Simulation summary

Formula  Case  Theory  Remark  Electric quadrupole interaction constant C_Q(⁶⁷Zn) [MHz]
amorphous InGaZnO4 of low density (4.75 g/cm³)  Zn atom (bonded to 4 O; 3.53 Å from the defect) at an O vacancy (charge +2; the missing O was bonded to 3 In and 1 Ga; nearest metals In at 2.0 Å, Ga at 2.2 Å, In at 2.4 Å, In at 2.8 Å and Zn at 3.5 Å)  LAK on r2SCAN geometries  such values missed their lab check; a learned potential made the glass  -18.3